First-principles data

Cu₄Zn₃Si (R3̄m) by r²SCAN, from the Fermi surface → mean plasma frequency 8.05 eV
TlBi (P4/mmm) by r²SCAN+rVV10, from the Fermi surface → mean plasma frequency 6.70 eV
TaW (Pm-3m) by r²SCAN, from the Fermi surface → mean plasma frequency 8.06 eV
Y₂ThRu₆ (C2/c) by r²SCAN, from the Fermi surface → mean plasma frequency 3.21 eV
NaBi₃S₄ (C2/m) by r²SCAN+rVV10, from the Fermi surface → mean plasma frequency 4.07 eV
L12 AgAu₃ by r²SCAN, from the Fermi surface → mean plasma frequency 8.53 eV
Ta₃Nb₃O₁₀F₈ (Cm) by r²SCAN, from the Fermi surface → mean plasma frequency 2.63 eV
Sc4Se3S2 (C2/m) by r²SCAN+rVV10, from the Fermi surface → mean plasma frequency 3.25 eV
CaCu4P2 (Cmmm) by r²SCAN, from the Fermi surface → mean plasma frequency 4.60 eV
AgIn (Cmcm) by r²SCAN+rVV10, from the Fermi surface → mean plasma frequency 7.60 eV
Cu₂Ge₂AsP₃ (Pmn2₁) by r²SCAN, from the Fermi surface → mean plasma frequency 3.69 eV
Ba₂BiCdO₆ (Fm3̄m) by r²SCAN, from the Fermi surface → mean plasma frequency 2.76 eV